Calculated properties

Crystal & Space group & Theory & Nearest-neighbour Ni–Pt distance [angstrom] & Nearest-neighbour Cr–Pt distance [angstrom] \\
\hline
tetragonal CrNi3Pt4 & I4/mmm & DFT (r2SCAN) & 2.61 & 2.66 \\